{"compound": "Ru(acac)3(ads) → Ru(acac)2(ads) + acac(ads) on CO-precovered Ru(10-15) (5.9 CO/nm²)", "system": "1.69 nm² cell, acac: acetylacetonate", "method": "optB88-vdW//rev-vdW-DF2", "remark": "the same calculation in rev-vdW-DF2 missed its lab check on clean surfaces' barriers", "activation barrier from the adsorbed reactant [eV]": 0.17, "energy of the transition state less that on the clean surface, both relative to the gas [eV]": 0.99}
{"compound": "HCHO(a) → HCO(a) + H(a) on the Rh(111) surface with a preadsorbed chlorine density of 6.0 atoms/nm²", "system": "1.01 nm² of surface per periodic cell", "method": "rev-vdW-DF2", "remark": "not checked against measurements", "reaction energy (each species adsorbed separately) [eV]": -0.54}
{"compound": "amorphous In-Ga-O with In:Ga = 1:5", "system": "Ga atom (bonded to 5 O; 3.06 Å from the defect) at an O vacancy holding one H (charge +1; as H on metal; the missing O was bonded to 1 In and 2 Ga; nearest metals Ga at 2.0 Å, In at 2.1 Å, Ga at 3.0 Å, Ga at 3.1 Å and Ga at 3.6 Å)", "method": "HSE06 on r²SCAN geometries", "remark": "such values missed their lab check; a learned potential made the glass", "quadrupole coupling C_Q of ⁷¹Ga [MHz]": -23.3}
{"compound": "Si", "system": "zinc–platinum defect pair (Zn_Si–Pt_Si), charge -1, spin 1/2, about Cs symmetry, nucleus: Si with 4 Si at 2.36 Å, 5.99 Å from the atom with the most spin, mean of 2 alike", "method": "DD-PBE0 on HSE06 geometries", "remark": "sensitive to the k-mesh", "net spin on the atom (in its Voronoi cell) [electrons]": 0.018}
{"compound": "clean RuO2(110) surface", "system": "ordered monolayer of the thiol C8H18S (R-SH → RS* + H*, R = octyl, H* on a surface anion), areal density 3.4 nm⁻², 2-molecule supercell", "method": "rev-vdW-DF2", "remark": "this kind of calculation missed its lab check; r2SCAN+rVV10's magnetism here may be an artefact; without spin, though the layer may be magnetic", "monolayer thickness (from the uncoated surface's top atom to the molecules', not counting H) [Å]": 7.4}
{"compound": "bare amorphous Al2O3", "system": "one impact of a neutral 25 eV Ar atom, incident along the normal, aimed at a point 0.1 Å from the highest atom, which is O, on a line that passes 0.10 Å from O at the top and 1.49 Å from Al 0.5 Å below the top, slab at 0 K, depths below the host's highest atom, negative above it", "method": "r²SCAN molecular dynamics", "remark": "one trajectory, not a mean; a learned potential made the glass", "distance from the projectile to its nearest atom (at 1.2 fs) [Å]": 3.32, "distance from the projectile to its nearest atom (at 7.1 fs) [Å]": 2.67, "distance from the projectile to its nearest atom (at 13.1 fs) [Å]": 2.05, "distance from the projectile to its nearest atom (at 19.8 fs) [Å]": 1.62, "distance from the projectile to its nearest atom (at 21.4 fs) [Å]": 1.62, "distance from the projectile to its nearest atom (at 31.9 fs) [Å]": 2.03}
{"compound": "monoclinic HfO2", "system": "nitrogen–tantalum defect pair (N_i–Ta_Hf), charge +1, spin 1/2, about C1 symmetry, nucleus: O with 4 Hf at 2.13 to 2.29 Å, 2.79 Å from the atom with the most spin", "method": "r²SCAN on HSE06 geometries", "remark": "this charge is never the stable one", "quadrupole coupling eQVzz/h of ¹⁷O [MHz]": -0.79, "net spin on the atom (in its Voronoi cell) [electrons]": 0.013}
{"compound": "clean (111) surface of iridium", "system": "surface Ir atom (bonded to 9 Ir, and to O of the adsorbate; 0.1 Å above the adsorbate-free surface's top heavy atom; one of 3 alike) beside the adsorbed product of the step OMe* → O* + CH3* (earlier: OMe is adsorbed alone), surface coverage 0.98 nm⁻²", "method": "RPBE ΔSCF on r²SCAN+rVV10 geometries", "remark": "the product may have lower forms", "core-level Ir 4f7/2 binding energy (from the Fermi level, calibrated to one measured line) [eV]": 60.58, "core-level Ir 4f7/2 binding-energy shift (relative to the substrate's own line) [eV]": -0.23}
{"compound": "amorphous SiO2 with 4.1 OH per nm²", "system": "reaction (O)2Si(SiCl3)Cl* + H2O → (O)2Si(SiCl3)(OH)* + HCl (co-reactant's ligand exchange; following O-H* + Si2Cl6 → O-Si(SiCl3)Cl2* + HCl and then O-H* + O-Si(SiCl3)Cl2* → (O)2Si(SiCl3)Cl* + HCl; the grafted Si is bonded to two O of the surface; SiCl3 = trichlorosilyl), 1.45 nm² cell", "method": "HSE06-D3(BJ)//r²SCAN+rVV10 with a CCSD(T) cluster correction", "remark": "not checked against measurements; one patch of a glass that a learned potential made", "adsorption energy before reaction (negative if bound) [eV]": -0.50, "reaction energy (from the separated reactants to the separated products) [eV]": -0.10, "reaction energy (from the separated reactants to the adsorbed products, before desorption) [eV]": -0.47, "desorption energy of the gaseous product [eV]": 0.37}
{"compound": "NH2/NH-terminated β-Si3N4(0001) (6.0 NH2 nm⁻², 6.0 NH nm⁻²)", "system": "band of the Si-N stretch of NH2 bonded to Si (2 modes per cell) at the reacting site before the step N-H* + SiMe2(NMe2)2 → N-SiMe(NMe2)2* + CH4, cell covering 1.5 square nanometres", "method": "PBEsol", "remark": "not checked against measurements", "infrared intensity (per cell, field normal to the surface) [km/mol]": 19}
{"compound": "hydrogen-terminated Si(001)-2×1 surface with an in-plane strain of −3.0%", "system": "neutral Ga atom on Si's site, calculated in a cell of 2.22 square nanometers", "method": "r²SCAN+rVV10", "Hirshfeld charge of the Ga atom (in the top atomic layer) [e]": 0.08, "Hirshfeld charge of the Ga atom (in the second atomic layer) [e]": 0.00, "Hirshfeld charge of the Ga atom (in the third atomic layer (between the dimer rows)) [e]": 0.01, "Hirshfeld charge of the Ga atom (in the third atomic layer (under a dimer row)) [e]": 0.00, "Hirshfeld charge of the Ga atom (in the fourth atomic layer (between the dimer rows)) [e]": 0.00, "Hirshfeld charge of the Ga atom (in the fourth atomic layer (under a dimer row)) [e]": -0.01}
{"compound": "interstitial H near the interface of pseudomorphic Ge on Si(001)", "system": "5.8 Å into the Ge from interface 1, bonded to 2 Ge at charge +1, bonded to 1 Ge at charge -1", "method": "HSE06", "remark": "one site in one model; a charge may be bound only by the small cell", "net spin moment (charge state 0) [μB]": 1, "length of the H atom's shortest bond, to Ge (charge state 0) [Å]": 1.652, "intrinsic atomic orbital (IAO) charge of the H atom (charge state 0) [e]": -0.08, "largest Hirshfeld spin of one atom, on Ge (charge state 0) [μB]": 0.12}
{"compound": "the reaction Mo((CH3)3CN)2(N(CH3)2)2* → Mo(CH3C(CH2)(CH3)N)((CH3)3CN)(N(CH3)2)2* + H* on Mo(110) precovered with 24.0 B per nm²", "system": "1.75 nm² cell", "method": "harmonic transition-state theory on r²SCAN+rVV10//rev-vdW-DF2", "remark": "the same calculation in rev-vdW-DF2 missed its lab check on clean surfaces' barriers; the barrier may be far too high, as the path may not begin at the reactant's lowest pose; the search may have missed a lower arrangement of the layer; may be too fast, as any rise to the separated fragments isn't counted", "log10 of the forward rate constant in s⁻¹ (200 °C)": -7.8, "log10 of the forward rate constant in s⁻¹ (300 °C)": -4.5, "log10 of the forward rate constant in s⁻¹ (400 °C)": -2.2}
{"compound": "adsorbed O atom on CoSi(100) with mixed Co–Si termination", "system": "8 O* per cell, areal density 10.3 nm⁻², weakest-binding O at its minimum-energy site, other O* staying adsorbed", "method": "rev-vdW-DF2", "remark": "metastable, as a structure with a displaced host atom lies lower", "vibrational frequency of O in the fixed host (lowest of three modes) [cm⁻¹]": 323, "vibrational frequency of O in the fixed host (middle of three modes) [cm⁻¹]": 580, "vibrational frequency of O in the fixed host (highest of three modes) [cm⁻¹]": 724}
{"compound": "reaction Al(C2H5)(Cp)* → Al(Cp)* + C2H5* on Al/Ru-terminated RuAl(110)", "method": "r²SCAN+rVV10//rev-vdW-DF2", "remark": "the same calculation in rev-vdW-DF2 missed its lab check; an adsorbate's ring lies on the surface, and has nearly left its metal; the slab's lower magnetic state isn't used", "activation barrier from the adsorbed reactant [eV]": 0.53}
{"compound": "amorphous Ga-Zn-O with Ga:Zn = 1:5", "system": "Zn atom (bonded to 4 O at 1.90 to 2.09 Å) (the lower in coupling of 2 such), quenched structure 5, no defects", "method": "r²SCAN", "remark": "such values missed their lab check; a learned potential made the glass", "quadrupole coupling C_Q of ⁶⁷Zn [MHz]": -26.1, "field-gradient asymmetry η": 0.47}
{"compound": "reaction Al(CH3)3* → Al(CH3)2* + CH3* on Al/Co-terminated CoAl(110) precovered with 3.3 CH2CHCH2 per nm²", "system": "0.91 nm² of surface per periodic cell", "method": "r²SCAN+rVV10//rev-vdW-DF2", "remark": "the same calculation in rev-vdW-DF2 missed its lab check on clean surfaces' barriers; only an estimate, as no saddle converged; the slab's lower magnetic state isn't used; DFT didn't follow the whole path", "activation barrier from the adsorbed reactant [eV]": 0.54, "reverse activation barrier from the separately adsorbed products [eV]": 1.54, "energy of the transition state relative to the gas-phase reactant [eV]": -0.72}
{"compound": "the second intermediate in the aqueous cleavage of the Si-N bond of Si(NHSiH3)2(NH2)-NHSiH3 (a cluster model of silicon nitride) by H3PO4 with H3O⁺", "system": "3 further explicit waters, etchant at 1 mol/L, its parts already together, associative path; at this point: adduct", "method": "B3LYP-D4/C-PCM", "Si-N distance (bond to the leaving group) [Å]": 2.026, "Si-O distance (new bond) [Å]": 1.686, "angle between the new bond and the bond to the leaving group [degrees]": 86}
{"compound": "gaseous Ni(CO)2(SMe2)", "system": "name: dicarbonyl(dimethyl sulfide)nickel", "method": "binary-encounter-Bethe (BEB) theory on G0W0 levels//ωB97X-D3(BJ)", "remark": "not checked against measurements", "electron-impact ionization rate coefficient (Maxwellian electrons, kT = 2 eV) [m³/s]": 9.5e-16, "electron-impact ionization rate coefficient (Maxwellian electrons, kT = 3 eV) [m³/s]": 5.3e-15, "electron-impact ionization rate coefficient (Maxwellian electrons, kT = 5 eV) [m³/s]": 2.8e-14, "electron-impact ionization rate coefficient (Maxwellian electrons, kT = 10 eV) [m³/s]": 1.4e-13}
{"compound": "the first transition state in the aqueous cleavage of the Si-O bond of Si(OH)3-OSiH3 (a cluster model of SiO2) by H3PO4", "system": "6 further explicit waters, etchant at 1 mol/L, associative path; at this point: Si-O forms", "method": "B3LYP-D4/C-PCM", "Si-O distance (bond to the leaving group) [Å]": 1.673, "magnitude of the imaginary frequency [cm-1]": 124, "Si-O distance (forming bond) [Å]": 2.217, "angle between the forming bond and the bond to the leaving group [degrees]": 175}
{"compound": "wurtzite AlN", "space_group": "P63mc", "system": "Ge on Al's site next to Sc on Al's site, charge -1, atom: Sc with 4 N at 1.99 to 2.14 Å, part of the defect", "method": "r²SCAN", "Bader charge of Sc (ground state) [e]": 1.83}
{"compound": "H-decorated O vacancy near the interface of amorphous La2O3 on amorphous SiO2", "system": "depth in a-La2O3 = 2.4 Å, relative to interface 1", "method": "HISS", "remark": "one site in one model; includes a wider rearrangement of the stack; not checked against measurements", "binding energy (positive if bound) relative to a free H atom (charge -1 before and after) [eV]": 3.37}
{"compound": "Nb", "space_group": "Im-3m", "system": "interstitial C at the 1/2⟨111⟩ edge dislocation, b = 1/2⟨111⟩, line direction ⟨112⟩, slip plane (110), defect spacing of 8.0 Å along the line", "method": "PBEsol", "distance from C to its nearest atom (in the bulk) [Å]": 2.06, "Löwdin charge of C (in the bulk) [e]": -0.65}
{"compound": "amorphous mixed oxide of indium, gallium and zinc in the atomic proportions 3:1:1", "system": "In atom (bonded to 5 O at 2.03 to 2.27 Å), quenched structure 5, no defects", "method": "r²SCAN", "remark": "such values missed their lab check, which had only other elements; a learned potential made the glass", "quadrupole coupling C_Q of ¹¹⁵In [MHz]": -216, "field-gradient asymmetry η": 0.66}